{"formula": "HfZrPtAu", "sg": "P4mm", "xc": "RPA@r2SCAN", "mixing energy relative to HfZrAu2 and HfZrPt2 in the P4mm structure [meV per atom]": 9.294}